First-principles data

crystal & system & functional & remark & Cu 2p3/2 binding energy (referenced to the Fermi level, calibrated to one measured line) [eV] & Cu 2p3/2 binding energy shift relative to the substrate peak [eV] \\
\hline
uncovered (111) face of copper & surface Cu atom (bonded to 9 Cu, and to Al of the adsorbate; level with the adsorbate-free surface's top heavy atom) beside reacted AlH3(NMe3) (split into C3H11AlN (on Cu) and H (on Cu)), at a coverage of 1.14/nm² & PBEsol ΔSCF on r2SCAN+rVV10 geometries & its lab check passed, but had no case like this; other products may be lower & 932.82 & 0.01 \\